* PdAu2Sn6 in C2/m: HSE12s calculated electronic band gap 0.00 eV
* Fr4K2I3Cl3 in P-3m1: SG4 me* 0.36 m₀
* ordered YAs0.5Sb0.5 (11-20) surface in P63/mmc, film thickness 6.2 Å: hybrid DFT (HSE06) (remark: doubtful: it includes the strain energy of another functional's geometry) surface formation energy 1.22 J/m²
* iridium (0001) surface in P63/mmc, film thickness 4.4 Å: optPBE-vdW work function φ 5.62 eV; vs measured: Ir (Fm-3m): work function 5.67 eV (one particular crystal face)